First-principles data

α-quartz SiO$_2$ (P3$_2$21, no. 154), $\mathrm{Vac_{O}}$, charge +1, spin 1/2, about C1 symmetry, nucleus: O with 2 Si at 1.61 to 1.62 Å, 3.47 Å from the atom with the most spin by r²SCAN on HSE06 geometries (remark: this charge is never the stable one; in a test radical the isotropic part was over 25% off the all-electron value) -> isotropic ¹⁷O hyperfine coupling a -3.29 MHz, axial ¹⁷O hyperfine coupling b (A∥ = a + 2b) -0.39 MHz